Computed values

H-decorated O vacancy close to the interface of GeO2 on Ge(001), 0.4 Å deep in a-GeO2, measured from interface 1 by HISS (remark: one site in one model; one charge is only metastable; the passivant doesn't stay bonded at the defect; the same calculation in HSE06 missed its lab check) → (+3/+2) charge transition level above the Ge VBM -0.32 eV, (+3/+1) charge transition level above the Ge VBM -0.88 eV, (+2/+1) charge transition level above the Ge VBM -1.44 eV